First-principles data

Within r2SCAN, P at the Σ11 (332)[1-10] symmetric tilt grain boundary in bcc Mo (interstitial, 1.07 solute atoms per nm²) is found to have a nearest-neighbour P–Mo spacing (minimum) of 2.26 Å, a Bader-analysis charge state of the phosphorus solute (negative = electrons gained) of -1.11 e and a GB expansion along the plane normal, referenced to the clean GB of 0.13 Å.